DFT results

ωB97X-D3(BJ) gives gaseous Pt(MeCp)⁺ (singlet, cation of: (methylcyclopentadienyl)platinum) a net Hirshfeld charge on the Pt atom of 0.50 e and a Hirshfeld charge q(MeCp) of 0.50 e. PBEsol predicts that layered hexagonal (held flat) Zn0.67Mg0.33O with Be on 16.7% of the cation sites (stress-free, one quasi-random Zn24Mg16Be8O48 cell) (remark: not checked against measurements) has a unit-cell dimension a of 3.307 Å and a c-axis lattice constant of 4.452 Å.